First-principles data

With ωB97M-V//PBE0-D3(BJ), we obtain for the gas-phase reaction RuCl2(CO)3 → RuCl2(CO)2 + CO (remark: not checked against measurements) a reaction enthalpy ΔrH at T = 298 K of 122.4 kJ mol⁻¹.
With DFT (r2SCAN), we obtain for a suspended 0.62 nm diameter [001]-oriented nanowire of platinum silicide (Pnma) (12 atoms/cell, cell formula Pt6Si6, 300 K, I ∥ wire axis) (remark: not checked against measurements; partly reconstructed from the ideal cut) a ballistic conductance Gb with EF shifted by -0.2 eV of 1.22 G₀, a ballistic conductance Gb with EF shifted by -0.1 eV of 0.747 G₀, a ballistic conductance Gb with EF shifted by +0.1 eV of 0.780 G₀ and a ballistic conductance Gb with EF shifted by +0.2 eV of 1.32 G₀.
Calculations on RuO4 on Ir(111) precovered with 0.25 ML O in fcc sites, (2×2) cell (molecularly adsorbed at 0.98 per nm²) with r2SCAN+rVV10 (remark: a bond of the surface opens) yield a Bader charge on the adsorbate (net, positive for electron loss) of -0.98 e and a work function shift upon adsorption of 0.34 eV.
With DD-RSH-CAM, we obtain for lithium on the aluminum site (LiAl) in corundum (alumina) (remark: the host's gap may be too wide) a (-/2-) charge transition level above the VBM of 2.90 eV and a (-/2-) charge transition level below the CBM of 7.08 eV.